Relaxed structures from a DFT study of Ni on Al's site in Al7BN8 (Cm)

They can include metastable forms and reference structures, such as a clean host or a free molecule. Learned potentials proposed many of the starting structures, and made any amorphous part.

A periodic cell (Al41B6N48Ni, charge +1, atomic moments summing to 1.7 μB), relaxed in r2SCAN with forces of up to 0.16 eV/Å left:
96
Lattice="9.7657 0 0.0055 4.8829 -9.1373 0.0027 -0.0177 0 -10.5579" pbc="T T T"
N 12.904 -6.095 -10.529
N 8.016 -3.053 -10.535
Al 9.893 -3.046 -10.535
N 3.163 -0.001 -10.539
Al 5.05 0 -10.54
N 5.509 -7.595 -9.614
Ni 7.395 -7.627 -9.632
N 10.37 -7.585 -9.632
Al 12.255 -7.576 -9.634
Al 2.486 -4.604 -9.644
N 10.364 -4.602 -9.638
N 5.482 -4.531 -9.632
Al 7.35 -4.518 -9.631
Al 7.378 -1.56 -9.64
Al 2.481 -1.493 -9.619
N 5.495 -1.546 -9.635
N 10.372 -1.492 -9.624
Al 9.856 -7.639 -7.857
Al 4.942 -4.58 -7.852
Al 9.832 -4.566 -7.856
Al 4.953 -1.519 -7.855
N 7.891 -7.796 -7.766
Al 4.957 -7.609 -7.817
N 12.809 -7.504 -7.801
N 3.025 -4.706 -7.798
N 7.917 -4.464 -7.81
N 7.911 -1.664 -7.795
Al 9.825 -1.548 -7.845
N 3.032 -1.41 -7.791
N 5.532 -6.089 -6.986
Al 7.36 -6.076 -6.977
N 10.58 -6.101 -7.016
B 12.22 -6.086 -6.992
Al 2.492 -3.059 -6.974
N 10.419 -3.058 -6.99
N 5.701 -3.049 -7.014
B 7.326 -3.04 -6.991
N 0.815 -0.018 -7.011
B 2.436 -0.048 -6.985
N 5.539 -0.007 -6.994
Al 7.383 -0.013 -6.978
N 12.74 -6.096 -5.4
N 7.86 -3.051 -5.403
N 2.98 -0.009 -5.406
Al 4.872 -6.093 -5.268
N 8.021 -6.103 -5.267
Al 9.899 -6.098 -5.255
N 3.136 -3.051 -5.251
Al 9.76 -3.051 -5.271
Al 5.013 -3.05 -5.254
Al 0.123 -0.01 -5.251
Al 4.883 -0.007 -5.275
N 8.016 -0.007 -5.254
Al 12.259 -7.652 -4.367
N 5.496 -7.595 -4.36
Al 7.375 -7.59 -4.378
N 10.38 -7.645 -4.358
N 5.5 -4.598 -4.358
Al 7.379 -4.606 -4.375
Al 2.493 -4.54 -4.365
N 10.378 -4.549 -4.355
Al 2.496 -1.563 -4.363
N 5.498 -1.502 -4.355
Al 7.379 -1.497 -4.363
N 10.383 -1.554 -4.348
Al 4.952 -7.626 -2.585
Al 9.846 -7.604 -2.585
Al 4.955 -4.551 -2.586
Al 9.847 -4.579 -2.578
Al 4.965 -1.534 -2.578
Al 9.846 -1.513 -2.572
N 12.806 -7.747 -2.519
N 7.923 -7.485 -2.533
N 7.925 -4.702 -2.522
N 3.04 -4.442 -2.518
N 3.045 -1.644 -2.51
N 7.93 -1.395 -2.515
N 5.707 -6.092 -1.752
B 7.329 -6.102 -1.764
N 5.552 -9.13 -1.709
Al 7.386 -9.119 -1.719
N 10.603 -9.134 -1.738
B 12.236 -9.135 -1.731
N 10.433 -6.095 -1.715
Al 12.277 -6.095 -1.702
B 2.457 -3.043 -1.715
N 5.549 -3.047 -1.714
Al 7.388 -3.046 -1.702
N 10.597 -3.044 -1.731
N 7.847 -6.087 -0.179
N 12.765 -9.128 -0.102
N 2.985 -3.036 -0.115
Al 5.03 -6.055 0.001
Al 9.787 -6.101 -0.005
Al 4.885 -3.035 -0.001
Al 0.02 -0.008 -0.003

A periodic cell (Al41B6N48Ni, charge +1, atomic moments summing to 3.4 μB), relaxed in r2SCAN with forces of up to 0.15 eV/Å left:
96
Lattice="9.7657 0 0.0055 4.8829 -9.1373 0.0027 -0.0177 0 -10.5579" pbc="T T T"
Al 9.777 -6.095 -10.551
Al 9.922 -9.135 -10.535
Al 5.004 -6.073 -10.547
N 12.899 -6.094 -10.529
N 8.016 -3.048 -10.538
Al 9.891 -3.049 -10.536
N 3.15 -0.014 -10.541
N 5.47 -7.641 -9.637
Ni 7.381 -7.628 -9.63
N 10.374 -7.586 -9.628
Al 12.26 -7.585 -9.641
Al 2.487 -4.603 -9.644
N 10.369 -4.597 -9.631
N 5.494 -4.544 -9.633
Al 7.368 -4.514 -9.63
Al 7.372 -1.56 -9.644
Al 2.473 -1.501 -9.631
N 5.488 -1.549 -9.633
N 10.367 -1.497 -9.63
Al 4.948 -4.579 -7.854
Al 9.838 -4.555 -7.852
Al 4.952 -1.517 -7.856
Al 9.826 -1.543 -7.852
N 7.914 -7.782 -7.759
Al 4.948 -7.608 -7.835
Al 9.871 -7.623 -7.849
N 12.803 -7.498 -7.799
N 3.033 -4.703 -7.799
N 7.923 -4.454 -7.804
N 7.909 -1.659 -7.796
N 3.032 -1.398 -7.796
N 5.544 -6.096 -6.996
Al 7.378 -6.066 -6.97
N 10.586 -6.088 -7.011
B 12.222 -6.083 -6.989
Al 2.498 -3.055 -6.977
N 5.706 -3.049 -7.014
B 7.333 -3.037 -6.988
N 10.425 -3.047 -6.99
N 0.82 -0.009 -7.018
B 2.443 -0.038 -6.984
N 5.537 -0.004 -6.993
Al 7.383 -0.007 -6.978
N 12.745 -6.094 -5.4
N 7.862 -3.05 -5.4
N 2.979 -0.008 -5.4
Al 4.879 -6.094 -5.273
N 8.022 -6.098 -5.255
Al 9.9 -6.094 -5.251
N 3.138 -3.049 -5.254
Al 5.014 -3.05 -5.255
Al 9.763 -3.048 -5.274
Al 0.126 -0.004 -5.254
Al 4.88 -0.007 -5.272
N 8.017 -0.005 -5.254
Al 12.259 -7.651 -4.367
N 5.495 -7.592 -4.358
Al 7.374 -7.589 -4.372
N 10.379 -7.643 -4.356
N 5.498 -4.599 -4.356
Al 7.377 -4.602 -4.369
Al 2.495 -4.538 -4.368
N 10.38 -4.546 -4.355
Al 2.495 -1.563 -4.364
N 10.381 -1.551 -4.354
N 5.497 -1.503 -4.355
Al 7.378 -1.494 -4.364
Al 4.951 -7.631 -2.583
Al 9.846 -7.607 -2.58
Al 4.957 -4.554 -2.581
Al 9.847 -4.58 -2.578
Al 4.961 -1.536 -2.577
Al 9.841 -1.515 -2.579
N 12.802 -7.747 -2.519
N 7.924 -7.487 -2.522
N 7.927 -4.699 -2.524
N 3.041 -4.447 -2.522
N 3.042 -1.651 -2.514
N 7.925 -1.399 -2.519
B 7.338 -6.098 -1.755
Al 7.378 -9.132 -1.716
N 5.713 -6.098 -1.742
N 10.428 -6.095 -1.711
Al 12.274 -6.096 -1.7
B 2.456 -3.048 -1.719
N 5.545 -3.048 -1.713
Al 7.384 -3.048 -1.703
N 10.594 -3.046 -1.733
N 0.663 -0.001 -1.719
N 5.713 0 -1.741
B 7.345 -0.003 -1.731
N 7.865 -6.07 -0.169
N 2.985 -3.045 -0.119
N 7.867 -0.003 -0.115
Al 4.886 -3.043 0.001
Al 9.764 -0.02 -0.008

A periodic cell (Al41B6N48Ni, charge +3, atomic moments summing to 1.8 μB), relaxed in r2SCAN with forces of up to 0.43 eV/Å left:
96
Lattice="9.7657 0 0.0055 4.8829 -9.1373 0.0027 -0.0177 0 -10.5579" pbc="T T T"
Al 9.941 -6.135 -10.456
N 8.005 -3.102 -10.537
Al 9.89 -3.076 -10.533
Al 5.063 -0.015 -10.548
N 5.406 -7.668 -9.655
N 10.54 -7.656 -9.674
Al 12.378 -7.626 -9.672
Al 7.356 -1.565 -9.655
Ni 7.257 -7.798 -9.648
N 8.19 -6.175 -9.592
Al 2.525 -4.613 -9.638
N 5.51 -4.564 -9.644
N 10.414 -4.583 -9.595
N 5.462 -1.569 -9.632
Al 2.46 -1.536 -9.631
N 10.358 -1.516 -9.63
Al 7.343 -4.417 -9.461
N 8.265 -6.831 -8.379
Al 10.06 -7.533 -7.932
Al 4.939 -4.571 -7.858
Al 9.781 -1.561 -7.867
Al 4.957 -7.623 -7.827
N 12.825 -7.503 -7.795
N 3.052 -4.706 -7.793
Al 9.848 -4.509 -7.824
N 7.883 -1.598 -7.802
Al 4.944 -1.496 -7.849
N 2.991 -1.409 -7.751
N 7.919 -4.238 -7.697
N 10.362 -9.079 -7.02
Al 12.234 -9.12 -6.979
N 5.563 -6.099 -7.016
B 12.244 -6.053 -6.972
N 10.635 -6.036 -7.002
Al 7.359 -5.856 -6.986
Al 2.488 -3.113 -6.952
N 5.676 -3.021 -7.012
B 7.331 -2.966 -6.963
N 10.426 -3.016 -6.965
N 0.849 -0.054 -6.996
B 2.293 -0.448 -6.776
N 12.739 -6.094 -5.399
N 7.849 -3.007 -5.373
N 2.941 -0.08 -5.439
Al 4.863 -6.098 -5.291
N 8.011 -6.112 -5.316
Al 9.894 -6.096 -5.268
Al 4.99 -3.046 -5.258
Al 9.745 -3.04 -5.255
Al 4.866 -0.012 -5.292
N 7.975 -0.004 -5.256
N 3.116 -3.07 -5.237
Al 0.065 -0.023 -5.231
Al 7.335 -7.618 -4.481
N 5.475 -7.605 -4.384
N 10.338 -7.646 -4.368
Al 12.227 -7.648 -4.375
Al 2.465 -4.557 -4.362
N 5.491 -4.605 -4.379
Al 7.365 -4.579 -4.433
N 5.461 -1.497 -4.363
N 10.347 -4.557 -4.348
Al 2.468 -1.62 -4.312
N 10.365 -1.55 -4.337
Al 7.339 -1.486 -4.348
Al 4.906 -7.67 -2.614
Al 9.83 -7.61 -2.59
N 7.873 -7.462 -2.594
N 7.881 -4.772 -2.564
Al 9.831 -4.607 -2.574
Al 4.915 -4.542 -2.615
Al 4.943 -1.547 -2.582
Al 9.813 -1.538 -2.571
N 12.772 -7.754 -2.53
N 3.011 -4.462 -2.521
N 3.026 -1.664 -2.499
N 7.898 -1.427 -2.516
B 7.201 -6.115 -2.238
N 5.748 -6.113 -1.806
N 5.682 -0.011 -1.756
N 10.373 -6.11 -1.671
Al 12.245 -6.11 -1.705
B 2.435 -3.066 -1.712
N 5.525 -3.069 -1.723
Al 7.354 -3.08 -1.702
N 10.566 -3.068 -1.731
N 0.65 -0.01 -1.735
Al 2.474 -0.003 -1.744
B 7.33 -0.034 -1.734
N 7.875 -0.053 -0.161
N 2.98 -3.06 -0.117
Al 5.042 -6.081 -0.021
N 12.945 -6.094 0
Al 4.874 -3.057 -0.008
Al 9.744 -0.069 -0.035
N 3.158 -0.041 -0.002

A periodic cell (Al41B6N48Ni, atomic moments summing to 2.6 μB), relaxed in r2SCAN with forces of up to 0.14 eV/Å left:
96
Lattice="9.7657 0 0.0055 4.8829 -9.1373 0.0027 -0.0177 0 -10.5579" pbc="T T T"
Al 5.006 -6.085 -10.545
N 12.893 -6.092 -10.533
N 8.013 -3.044 -10.535
Al 9.889 -3.049 -10.533
Al 5.023 0 -10.536
N 5.437 -7.639 -9.636
Ni 7.371 -7.645 -9.634
N 10.372 -7.588 -9.63
Al 12.258 -7.582 -9.64
Al 2.485 -4.606 -9.647
N 10.369 -4.599 -9.634
N 5.487 -4.543 -9.636
Al 7.366 -4.532 -9.646
N 5.492 -1.551 -9.635
Al 7.372 -1.558 -9.643
Al 2.482 -1.492 -9.633
N 10.37 -1.499 -9.63
Al 9.841 -7.636 -7.852
Al 4.949 -4.584 -7.857
Al 9.835 -4.563 -7.856
Al 4.952 -1.516 -7.858
Al 9.834 -1.538 -7.851
Al 4.951 -7.61 -7.847
N 12.798 -7.494 -7.792
N 3.031 -4.701 -7.8
N 7.918 -4.458 -7.807
N 7.917 -1.656 -7.797
N 3.035 -1.405 -7.796
N 7.926 -7.77 -7.726
N 5.538 -6.094 -6.993
Al 7.376 -6.092 -6.975
N 10.583 -6.096 -7.013
B 12.217 -6.095 -6.996
Al 2.497 -3.051 -6.982
N 10.422 -3.051 -6.991
N 5.703 -3.049 -7.015
B 7.332 -3.045 -6.997
N 0.82 -0.005 -7.014
B 2.455 -0.003 -6.991
N 5.544 -0.009 -6.99
Al 7.383 -0.006 -6.977
N 12.745 -6.096 -5.397
N 7.862 -3.048 -5.404
N 2.983 -0.007 -5.388
Al 4.878 -6.095 -5.276
N 8.019 -6.092 -5.251
Al 9.896 -6.094 -5.255
N 3.137 -3.049 -5.257
Al 5.013 -3.05 -5.255
Al 9.762 -3.05 -5.274
Al 0.132 -0.004 -5.256
Al 4.881 -0.004 -5.274
N 8.021 -0.004 -5.252
N 5.498 -7.591 -4.357
Al 7.38 -7.585 -4.365
N 10.382 -7.642 -4.355
Al 12.263 -7.65 -4.363
N 5.499 -4.597 -4.357
Al 7.379 -4.6 -4.369
Al 2.499 -4.541 -4.369
N 10.384 -4.546 -4.356
Al 2.496 -1.561 -4.364
N 10.381 -1.553 -4.353
N 5.5 -1.502 -4.355
Al 7.381 -1.495 -4.364
Al 4.958 -7.626 -2.578
Al 9.843 -7.604 -2.578
Al 4.959 -4.558 -2.58
Al 9.843 -4.58 -2.578
Al 4.96 -1.536 -2.576
Al 9.845 -1.515 -2.576
N 12.808 -7.746 -2.518
N 7.926 -7.489 -2.523
N 7.927 -4.686 -2.53
N 3.043 -4.447 -2.525
N 3.042 -1.654 -2.519
N 7.928 -1.398 -2.52
Al 7.384 -9.131 -1.71
N 5.711 -6.091 -1.743
B 7.344 -6.089 -1.723
N 10.434 -6.093 -1.718
Al 12.274 -6.095 -1.701
B 2.46 -3.044 -1.717
N 5.549 -3.047 -1.714
Al 7.39 -3.046 -1.702
N 10.596 -3.047 -1.732
N 0.663 -0.001 -1.718
N 5.714 0 -1.74
B 7.343 -0.002 -1.724
N 7.877 -6.047 -0.172
N 2.986 -3.047 -0.118
N 7.868 -0.003 -0.118
Al 9.773 -6.098 -0.001
Al 4.886 -3.045 0.001
N 3.167 -0.033 0.003
Al 9.768 -0.01 0

A periodic cell (Al41B6N48Ni, charge +2, atomic moments summing to 0.9 μB), relaxed in r2SCAN with forces of up to 0.55 eV/Å left:
96
Lattice="9.7657 0 0.0055 4.8829 -9.1373 0.0027 -0.0177 0 -10.5579" pbc="T T T"
N 8.011 -3.111 -10.538
Al 9.9 -3.078 -10.531
N 3.156 -0.002 -10.544
Al 5.029 -0.007 -10.535
Al 9.947 -6.148 -10.442
N 5.261 -7.688 -9.663
N 10.585 -7.663 -9.676
Al 12.43 -7.627 -9.678
Al 7.355 -1.567 -9.663
Al 2.476 -1.481 -9.657
Ni 7.151 -7.713 -9.591
N 8.214 -6.187 -9.598
Al 2.524 -4.596 -9.641
N 5.523 -4.575 -9.649
N 10.424 -4.581 -9.596
N 5.471 -1.576 -9.63
N 10.365 -1.522 -9.636
Al 7.365 -4.444 -9.469
N 8.313 -6.832 -8.373
Al 10.072 -7.526 -7.945
Al 4.951 -4.573 -7.864
Al 9.788 -1.561 -7.879
Al 4.94 -1.493 -7.856
Al 4.94 -7.627 -7.839
N 12.808 -7.487 -7.763
N 3.065 -4.702 -7.795
Al 9.847 -4.521 -7.832
N 7.888 -1.592 -7.803
N 7.917 -4.234 -7.696
N 2.99 -1.408 -7.746
N 10.362 -9.078 -7.02
Al 12.231 -9.117 -6.976
N 5.574 -6.106 -7.022
B 12.247 -6.066 -6.971
N 10.646 -6.034 -6.994
Al 7.382 -5.874 -7.006
Al 2.488 -3.112 -6.962
N 5.676 -3.018 -7.01
B 7.332 -2.967 -6.968
N 10.423 -3.022 -6.969
N 0.845 -0.059 -6.99
B 2.291 -0.449 -6.778
N 12.748 -6.094 -5.386
N 7.849 -3.007 -5.372
N 2.942 -0.08 -5.437
Al 4.869 -6.1 -5.297
N 8.012 -6.114 -5.319
Al 9.896 -6.098 -5.27
Al 4.986 -3.046 -5.26
Al 9.745 -3.043 -5.26
Al 4.866 -0.01 -5.294
N 7.972 -0.007 -5.25
N 3.112 -3.068 -5.24
Al 0.064 -0.026 -5.232
Al 7.334 -7.62 -4.478
N 5.473 -7.607 -4.386
N 10.338 -7.646 -4.362
Al 12.228 -7.648 -4.369
Al 2.466 -4.556 -4.364
N 5.491 -4.605 -4.381
Al 7.364 -4.583 -4.44
N 5.458 -1.498 -4.361
N 10.346 -4.558 -4.346
Al 2.467 -1.618 -4.308
N 10.363 -1.555 -4.341
Al 7.337 -1.49 -4.346
Al 4.909 -7.675 -2.61
Al 9.826 -7.616 -2.579
N 7.872 -7.462 -2.603
N 7.877 -4.775 -2.571
Al 9.828 -4.608 -2.57
Al 4.913 -4.544 -2.612
Al 4.938 -1.545 -2.574
Al 9.816 -1.539 -2.572
N 12.774 -7.749 -2.531
N 3.01 -4.459 -2.529
N 3.024 -1.659 -2.503
N 7.899 -1.44 -2.523
B 7.198 -6.122 -2.242
N 5.745 -6.113 -1.812
N 5.685 -0.015 -1.754
Al 7.366 -9.134 -1.686
N 10.368 -6.11 -1.669
Al 12.239 -6.106 -1.708
B 2.443 -3.057 -1.709
N 5.529 -3.071 -1.725
Al 7.358 -3.085 -1.701
N 10.569 -3.07 -1.733
N 0.652 -0.016 -1.742
B 7.32 -0.043 -1.721
N 7.873 -0.075 -0.179
N 2.986 -3.049 -0.12
Al 5.023 -6.097 -0.018
N 12.927 -6.068 -0.012
Al 4.878 -3.059 -0.006
Al 9.741 -0.073 -0.039

A periodic cell (Al41B6N48Ni, charge +2, atomic moments summing to 2.5 μB), relaxed in r2SCAN with forces of up to 0.55 eV/Å left:
96
Lattice="9.7657 0 0.0055 4.8829 -9.1373 0.0027 -0.0177 0 -10.5579" pbc="T T T"
N 8.012 -3.099 -10.534
Al 9.899 -3.078 -10.526
Al 5.056 -0.005 -10.539
Al 9.885 -6.122 -10.43
Ni 7.228 -7.822 -9.676
N 5.367 -7.675 -9.65
N 10.544 -7.645 -9.67
Al 12.38 -7.614 -9.662
N 8.147 -6.161 -9.681
Al 7.358 -1.568 -9.652
Al 2.533 -4.609 -9.637
N 5.516 -4.557 -9.642
N 10.44 -4.573 -9.593
N 5.471 -1.567 -9.629
Al 2.471 -1.53 -9.643
N 10.364 -1.514 -9.63
Al 7.369 -4.456 -9.474
N 8.232 -6.879 -8.358
Al 9.991 -7.51 -7.942
Al 4.955 -4.567 -7.858
Al 9.783 -1.563 -7.869
Al 4.943 -1.488 -7.851
Al 4.967 -7.617 -7.833
N 12.83 -7.484 -7.776
N 3.069 -4.703 -7.793
Al 9.841 -4.529 -7.836
N 7.885 -1.584 -7.798
N 2.99 -1.413 -7.751
N 7.915 -4.231 -7.697
N 10.355 -9.065 -7.024
Al 12.226 -9.101 -6.981
N 5.568 -6.094 -7.008
B 12.25 -6.07 -6.976
N 10.65 -6.041 -6.999
Al 7.382 -5.883 -7.024
Al 2.486 -3.12 -6.96
N 5.678 -3.01 -7.006
B 7.332 -2.967 -6.966
N 10.423 -3.026 -6.968
N 0.845 -0.059 -6.99
B 2.293 -0.445 -6.782
N 12.747 -6.096 -5.383
N 7.849 -3.004 -5.368
N 2.942 -0.079 -5.44
Al 4.867 -6.095 -5.292
N 8.012 -6.111 -5.324
Al 9.898 -6.095 -5.276
Al 4.988 -3.045 -5.258
Al 9.745 -3.045 -5.259
Al 4.868 -0.005 -5.295
N 7.97 -0.003 -5.253
N 3.114 -3.071 -5.239
Al 0.062 -0.023 -5.233
Al 7.336 -7.615 -4.485
N 5.475 -7.606 -4.383
N 10.338 -7.642 -4.359
Al 12.227 -7.646 -4.368
Al 2.469 -4.56 -4.361
N 5.493 -4.601 -4.375
Al 7.367 -4.584 -4.441
N 5.461 -1.494 -4.363
N 10.35 -4.558 -4.344
Al 2.467 -1.619 -4.317
N 10.363 -1.552 -4.339
Al 7.341 -1.486 -4.345
Al 4.907 -7.669 -2.608
Al 9.829 -7.605 -2.577
N 7.872 -7.466 -2.601
N 7.88 -4.773 -2.567
Al 9.831 -4.608 -2.568
Al 4.915 -4.543 -2.608
Al 4.943 -1.544 -2.579
Al 9.816 -1.538 -2.569
N 12.772 -7.752 -2.526
N 3.01 -4.464 -2.52
N 3.028 -1.665 -2.512
N 7.901 -1.429 -2.515
B 7.202 -6.118 -2.234
N 5.747 -6.113 -1.809
N 5.687 -0.011 -1.754
N 10.37 -6.106 -1.656
Al 12.239 -6.109 -1.689
B 2.442 -3.067 -1.709
N 5.53 -3.067 -1.723
Al 7.36 -3.082 -1.696
N 10.57 -3.067 -1.73
N 0.651 -0.012 -1.733
Al 2.48 -0.009 -1.734
B 7.325 -0.031 -1.726
N 7.871 -0.054 -0.157
N 2.991 -3.061 -0.124
Al 5.055 -6.087 -0.007
N 12.954 -6.087 0.002
Al 4.883 -3.056 -0.004
N 3.174 -0.067 -0.019
Al 9.738 -0.063 -0.028

A periodic cell (Al41B6N48Ni, charge -1, atomic moments summing to 1.8 μB), relaxed in r2SCAN:
96
Lattice="9.7657 0 0.0055 4.8829 -9.1373 0.0027 -0.0177 0 -10.5579" pbc="T T T"
Al 5.004 -6.107 -10.53
N 12.89 -6.09 -10.531
N 8.008 -3.051 -10.531
Al 9.886 -3.052 -10.531
Al 4.871 -3.049 -10.545
N 3.139 -0.011 -10.538
Al 5.009 -0.003 -10.534
N 5.512 -7.668 -9.74
Al 7.354 -7.66 -9.644
N 10.369 -7.591 -9.64
Al 12.263 -7.577 -9.623
Al 2.486 -4.604 -9.643
N 10.369 -4.601 -9.635
N 5.484 -4.549 -9.632
Al 7.364 -4.542 -9.638
N 5.5 -1.55 -9.636
Al 7.379 -1.554 -9.639
Al 2.492 -1.495 -9.644
N 10.379 -1.511 -9.641
Ni 4.938 -7.596 -7.865
Al 9.839 -7.627 -7.853
Al 9.823 -4.549 -7.856
Al 4.964 -1.51 -7.855
Al 9.844 -1.508 -7.857
N 7.914 -7.744 -7.797
N 12.682 -7.431 -7.775
N 3.02 -4.686 -7.806
Al 4.939 -4.586 -7.846
N 7.912 -4.436 -7.798
N 7.925 -1.627 -7.802
N 3.059 -1.416 -7.81
Al 12.279 -9.102 -6.986
Al 7.361 -6.097 -6.97
N 10.549 -6.076 -7.005
B 12.187 -6.109 -7.017
B 7.328 -3.051 -6.998
Al 2.495 -3.045 -6.987
N 5.708 -3.035 -7.016
N 10.419 -3.045 -6.998
N 0.884 -0.074 -6.984
B 2.443 -0.012 -6.998
N 5.542 -0.001 -6.986
N 5.552 -6.008 -6.922
N 12.73 -6.09 -5.369
N 7.861 -3.049 -5.397
N 3.001 -0.003 -5.373
Al 5.023 -9.125 -5.28
N 12.907 -9.135 -5.253
Al 4.864 -6.093 -5.268
Al 5.015 -3.05 -5.258
N 3.135 -3.044 -5.256
Al 9.762 -3.042 -5.283
Al 4.888 -0.002 -5.271
N 8.024 -6.095 -5.244
Al 9.895 -6.09 -5.246
Al 7.377 -7.586 -4.361
Al 12.267 -7.647 -4.358
Al 7.369 -4.606 -4.366
Al 2.496 -4.536 -4.366
N 10.38 -4.537 -4.351
Al 2.494 -1.553 -4.367
N 5.506 -1.502 -4.353
Al 7.386 -1.49 -4.371
N 10.378 -1.549 -4.357
N 5.498 -7.589 -4.347
N 10.386 -7.64 -4.346
N 5.49 -4.585 -4.335
Al 4.965 -7.634 -2.571
Al 9.84 -7.607 -2.573
Al 4.958 -4.555 -2.569
Al 9.84 -4.582 -2.577
Al 4.961 -1.538 -2.578
Al 9.842 -1.521 -2.586
N 12.809 -7.745 -2.508
N 7.923 -7.492 -2.512
N 7.926 -4.691 -2.519
N 3.04 -4.444 -2.516
N 3.045 -1.656 -2.52
N 7.925 -1.405 -2.521
N 5.71 -6.086 -1.738
B 7.337 -6.095 -1.708
N 10.43 -6.093 -1.714
Al 12.271 -6.095 -1.695
B 2.46 -3.053 -1.716
N 10.591 -3.051 -1.732
N 5.547 -3.044 -1.704
Al 7.388 -3.048 -1.698
N 0.664 -0.021 -1.733
Al 2.502 -0.007 -1.699
N 5.711 -0.002 -1.737
B 7.342 -0.001 -1.712
N 7.873 -6.091 -0.118
N 2.99 -3.05 -0.122
N 7.867 -0.003 -0.118
Al 9.768 -6.098 0.004
Al 0.005 -0.012 -0.006

A periodic cell (Al41B6N48Ni, charge +1, atomic moments summing to 1.8 μB), relaxed in r2SCAN with forces of up to 0.11 eV/Å left:
96
Lattice="9.7657 0 0.0055 4.8829 -9.1373 0.0027 -0.0177 0 -10.5579" pbc="T T T"
N 8.015 -9.132 -10.52
Al 4.995 -6.07 -10.538
Al 9.756 -6.086 -10.543
N 12.888 -6.096 -10.517
N 8.007 -3.062 -10.533
Al 4.862 -3.036 -10.547
Al 9.882 -3.044 -10.525
Al 5.007 -0.002 -10.534
Al 12.269 -7.661 -9.768
N 5.519 -7.63 -9.683
Al 7.374 -1.57 -9.651
Al 7.406 -7.641 -9.626
N 10.399 -7.585 -9.62
Al 2.47 -4.608 -9.631
N 10.366 -4.59 -9.614
N 5.466 -4.537 -9.62
Al 7.357 -4.543 -9.641
Al 2.485 -1.482 -9.636
N 5.496 -1.542 -9.629
N 10.364 -1.49 -9.623
N 13.004 -8.03 -8.106
Ni 4.955 -7.658 -7.884
Al 9.797 -4.517 -7.858
Al 4.967 -1.511 -7.856
Al 9.815 -1.534 -7.858
N 7.956 -7.742 -7.779
Al 9.886 -7.613 -7.839
Al 4.943 -4.582 -7.849
N 7.899 -4.481 -7.791
N 7.908 -1.772 -7.79
N 3.055 -1.376 -7.792
N 3 -4.672 -7.727
B 7.38 -9.122 -6.978
N 10.459 -9.131 -6.985
N 5.536 -6.115 -7.004
Al 7.387 -6.118 -6.975
N 10.618 -6.023 -6.967
N 5.689 -3.063 -7.004
B 7.336 -3.086 -6.999
N 10.421 -3.032 -6.977
Al 7.406 -0.161 -6.979
N 0.874 -0.041 -6.982
Al 2.489 -2.962 -6.948
B 12.081 -5.666 -6.755
N 7.88 -9.123 -5.384
N 12.721 -6.018 -5.402
N 7.858 -3.055 -5.391
Al 9.777 -9.131 -5.265
N 12.904 -9.133 -5.26
Al 4.875 -6.088 -5.274
Al 9.754 -3.032 -5.258
Al 5.01 -9.125 -5.239
N 8.003 -6.086 -5.245
Al 9.862 -6.076 -5.204
N 3.13 -3.02 -5.232
Al 5.008 -3.038 -5.246
N 5.485 -7.575 -4.355
N 10.378 -7.626 -4.352
Al 12.248 -7.641 -4.374
N 5.485 -4.593 -4.356
Al 7.368 -4.595 -4.354
N 5.499 -1.492 -4.352
Al 7.379 -1.496 -4.36
Al 7.373 -7.575 -4.35
Al 2.485 -4.474 -4.3
N 10.376 -4.527 -4.33
Al 2.497 -1.529 -4.343
N 10.383 -1.536 -4.346
Al 4.951 -7.618 -2.573
Al 9.843 -7.601 -2.566
Al 4.963 -4.554 -2.568
Al 9.829 -4.573 -2.553
Al 4.954 -1.532 -2.572
Al 9.841 -1.506 -2.569
N 12.804 -7.72 -2.542
N 7.924 -7.483 -2.512
N 7.916 -4.697 -2.514
N 3.046 -4.429 -2.491
N 3.038 -1.646 -2.501
N 7.924 -1.41 -2.537
N 5.552 -9.128 -1.715
Al 7.391 -9.128 -1.689
N 5.711 -6.087 -1.728
B 7.342 -6.093 -1.713
N 10.43 -6.087 -1.7
Al 12.27 -6.085 -1.699
B 2.453 -3.036 -1.7
N 5.542 -3.042 -1.705
Al 7.383 -3.049 -1.699
N 10.591 -3.038 -1.719
N 5.705 0 -1.74
B 7.343 -0.04 -1.741
N 7.869 -0.051 -0.213
N 7.874 -6.092 -0.109
N 2.98 -3.046 -0.091
Al 9.76 -0.014 -0.004
